Calculated properties

According to harmonic transition-state theory on r²SCAN+rVV10//rev-vdW-DF2, the dissociation of adsorbed CH$_{3}$CH(CH$_{3}$)OH into adsorbed CH$_{3}$CH(CH$_{2}$)OH and H on O-precovered Ru(0001) (9.8 O atoms per nm²) (slab cell with a surface area of 1.02 nm²) (remark: the same calculation in rev-vdW-DF2 missed its lab check on clean surfaces' barriers; the barrier may be too high, as the path starts above the reactants' lowest state; may be too fast, as any rise to the separated fragments isn't counted) has a log10(k$_{1}$/s⁻¹), forward step, T = 200 °C of 2.7, a log10(k$_{1}$/s⁻¹), forward step, T = 300 °C of 4.2 and a log10(k$_{1}$/s⁻¹), forward step, T = 400 °C of 5.3.
According to r²SCAN ΔSCF on r²SCAN+rVV10 geometries, a Cl atom (bonded to Al) of intact adsorbed AlMe2Cl on hydroxyl-free, siloxane-reconstructed α-quartz SiO$_{2}$(0001) surface (θ = 0.70 nm⁻²) (remark: its lab check passed, but had no case like this) has a Cl 2p3/2 binding energy (referenced to the vacuum level of the adsorbate-free surface, calibrated to one measured line) of 204.01 eV.
At the HSE level, the Ir$_{\mathrm{Si}}$ defect in β-silicon nitride (charge -1, spin 1, about Cs symmetry, nucleus: N with 2 Si at 1.66 Å and 1 Ir at 2.03 Å, 2.03 Å from the atom with the most spin, mean of 2 alike) (remark: the ground state is unsure) shows a ¹⁴N principal hyperfine coupling constant (smallest in magnitude) of 3.30 MHz, an intermediate-magnitude principal value of the ¹⁴N hyperfine tensor of 6.07 MHz, a principal ¹⁴N hyperfine coupling constant of largest magnitude of 11.1 MHz and a part of the ¹⁴N hyperfine constant a$_{iso}$ due to core-electron spin polarization of -2.88 MHz.
At the RPBE on r²SCAN geometries level, Fe on Mo's site in MoN (space group Pnma) (remark: not checked against measurements; the perfect host can distort, which makes this less sure) shows a heat of solution of iron (references: bulk Fe and bulk Mo) of 0.98 eV.
At the HSE06-D3(BJ)//r²SCAN+rVV10 with a ωB97M-V cluster correction level, the etch step (*Ge)2GeCl2 → the surface without it + GeCl2(g) (GeCl2 leaving; once the site has reacted with 1 HCl) on H-Ge(100) surface (2×1, 1 H on each dimer atom) (A$_{cell}$ = 1.28 nm²) (remark: r2SCAN+rVV10 missed its lab check on barriers; the saddle may be that of another motion) shows an energy barrier of 2.27 eV, a backward activation energy E$_{a}$,b (adsorbed products as reference) of 0.11 eV and an overall activation energy (maximum energy rise from any state to any later state, desorption included) of 2.89 eV.
According to HSE06 on r²SCAN+rVV10 geometries, layered hexagonal (held flat) AlN with Ca on 16.7% of the cation sites and Ti on 16.7% of the cation sites (clamped to the wurtzite phase's (0001) plane at -2% biaxial strain, one quasi-random Al32Ca8Ti8N48 cell) (remark: this method missed its lab check) has a calculated VBM–CBM gap (counting any defect levels) of 1.7 eV.
According to r²SCAN, S-decorated O vacancy near the interface of amorphous HfO$_{2}$ on amorphous InGaZnO$_{4}$ (z = 0.8 Å into amorphous InGaZnO$_{4}$, with z = 0 at interface 1) (remark: one site in one model; a metastable level in HSE06; the glass itself may hold the carrier; the passivant doesn't stay bonded at the defect; includes a wider rearrangement of the stack; an unsure charge correction; the same calculation in HSE06 missed its lab check) has a defect level (+6/+5) above E$_{V}$ of a-InGaZnO$_{4}$ of 0.65 eV and a defect level (+5/+4) above E$_{V}$ of a-InGaZnO$_{4}$ of 0.79 eV.
According to HISS, a nearest-neighbor N$_{\mathrm{O}}$–V$_{\mathrm{Zn}}$ pair in zinc oxide (ZnO) (total spin moment of 2 μB in the -1 charge state and 1 μB in the -2 charge state) (remark: one charge is never the lowest (negative U); from an extrapolated curve; such barriers missed their lab check, and real ones can be far lower) has an E$_{b}$,p (classical, CC diagram, q = -2 before capture) of 0.52 eV.
At the optB88-vdW//rev-vdW-DF2 level, SiH$_{3}$N(CH$_{3}$)$_{2}$(ads) on Si-terminated t-MoSi$_{2}$(112) (Cl precoverage = 8.1 nm⁻²) (slab cell with a surface area of 1.24 nm²) (remark: the same calculation in rev-vdW-DF2 missed its lab check on clean surfaces; the surface itself rearranges; the layer has a lower arrangement that the search missed; may include a further rebuilding of the surface; it binds differently on the clean surface) shows an adsorption energy penalty vs. the clean surface (positive = weaker binding) of 0.64 eV.
At the rev-vdW-DF2 level, an ordered monolayer of the phosphonic acid C4H11O3P (R-PO(OH)2 → RPO3H* + ½ H2, R = butyl) on theta-TaN(0001) terminated by Ta (molecular coverage 4.48 nm⁻², 1 per periodic cell) (remark: this kind of calculation missed its lab check) shows a monolayer thickness (top atom of the uncoated surface to top atom of the molecules, excluding H) of 7.3 angstrom.
According to r²SCAN+rVV10, polar orthorhombic (Pca21) HfO$_{2}$ with Sr on 3.12% of the cation sites and Nb on 6.25% of the cation sites (zero stress, one Hf$_{29}$Nb$_{2}$SrO$_{64}$ special quasirandom structure (SQS)) (remark: not checked against measurements) has a unit-cell dimension a of 5.242 angstrom, a lattice constant b of 5.026 angstrom and a cell length c of 5.055 angstrom.
According to PBEsol on HSE06 geometries, an O vacancy with added 2 H (charge +4; 2.0 Å into the amorphous Al2O3 from the interface; nearest its centre are O at 1.2 Å, H at 1.7 Å and Al at 1.8 Å) in a stack of a-Al$_{2}$O$_{3}$/a-SiO$_{2}$ stack (remark: atoms' shifts narrowly missed their lab check; one small model of the interface; includes a wider rearrangement of the stack; an unsure alignment; atoms move off their sites; the passivant doesn't stay bonded at the defect) has a defect-induced initial-state O 1s core-level shift for one atom 1.2 Å from the defect center of 3.36 eV, a defect-induced initial-state Al 2p core-level shift for one atom 1.8 Å from the defect center of 2.34 eV, a defect-induced initial-state O 1s core-level shift for one atom 2.0 Å from the defect center of 3.29 eV, a defect-induced initial-state Al 2p core-level shift for one atom 2.2 Å from the defect center of 2.80 eV, a defect-induced initial-state O 1s core-level shift for one atom 2.4 Å from the defect center of 3.36 eV and a defect-induced initial-state O 1s core-level shift for one atom 2.6 Å from the defect center of 3.33 eV.
According to PBE0-D3(BJ)//ωB97X-D3(BJ), the gas-phase ligand exchange Mo(CH2CHCH2)Cp(CO)2 + TiCl4 → MoCpCl(CO)2 + Ti(CH2CHCH2)Cl3 (remark: not checked against measurements) has an enthalpy of the singlet transition state for step 2 of 2 relative to the separated reactants at 298 K of 150.9 kJ/mol.
According to HSE06 on r²SCAN geometries, an O atom (bonded to 1 In and 3 Zn at 1.91 to 2.22 Å) (the higher in coupling of 2 such) in amorphous In-Zn oxide (In:Zn = 1:5) (defect-free, quenched sample 4) (remark: such values missed their lab check; a learned potential made the glass) has a ¹⁷O quadrupole coupling C_Q (eQV_zz/h) of 3.89 MHz.
At the r²SCAN molecular dynamics level, one impact of a neutral 35 eV Ar atom on bare (100)-oriented MgO surface (incident normally, aim point 0.1 Å from the uppermost atom, O, path passing top-level O at 0.09 Å and Mg 2.1 Å below the top at 0.10 Å, slab at 0 K, depth is distance below the host's highest atom, negative above it) (remark: one trajectory, not a mean) shows a depth of the projectile at t = 1 fs of -3.52 angstrom, a depth of the projectile at t = 6 fs of -2.87 angstrom, a depth of the projectile at t = 11 fs of -2.22 angstrom, a depth of the projectile at t = 16.3 fs of -1.58 angstrom, a depth of the projectile at t = 19.9 fs of -1.20 angstrom and a depth of the projectile at t = 23.9 fs of -0.89 angstrom.
At the r²SCAN level, an O atom (bonded to 2 In and 1 Ga; 3.63 Å from the defect) at an O vacancy holding one H (charge -1; as H on metal; the missing O was bonded to 1 In, 1 Ga and 1 Zn; nearest metals Ga at 1.8 Å, Zn at 1.9 Å, Zn at 2.5 Å, In at 2.7 Å and Ga at 3.6 Å) in In-Ga-Zn oxide (amorphous, 2:1:2 metal atomic ratio) (remark: not checked against measurements; a learned potential made the glass; it may ionize in a larger cell; metals trap two of the electrons, and in HSE06 such forms are almost never as stable as charge +1; without the cell's charged background, about 0.2 eV higher per unit of positive charge; with the core hole its sign may differ) shows an initial-state oxygen 1s core-electron binding energy minus its mean value in the film without defects of 0.35 eV and an initial-state O 1s core-level binding energy shift relative to the same atom in the defect-free structure of -0.06 eV.